Simulation summary

P-4m2 InAlP2 doped with 6.8×10^20 cm^-3 Se on P sites (3.12% substitution), ordered alloy, neutral dopants in a periodic supercell, undoped r2SCAN lattice parameters, without SOC by TASK on r²SCAN geometries (remark: the same calculation in HSE06 missed its lab check; the sampled k-points may miss some valleys) -> height of the Fermi level above the valence band top 2.719 eV, electron optical mass 0.457 m_0, bare free-carrier plasmon energy 1.43 eV
fluorine-doped c-SrTiO3 (Pm-3m) (F on 4.17% of O sites, 2.1×10²¹ F atoms per cm³), neutral dopants on a regular lattice, r2SCAN cell of the dopant-free crystal, SOC off by r2SCAN meta-GGA (remark: the same calculation in HSE06 missed its lab check; forms that distort the whole host were lower) -> height of the Fermi level above the valence band top 2.696 eV, electron optical mass 0.866 m_0, bare free-carrier plasmon energy 1.83 eV